DFT results

GGA-PBE predicts that Y$_{3}$Cu$_{2}$Ge$_{3}$ [P-62m] has a cell volume per atom of 21.2 Å³/atom.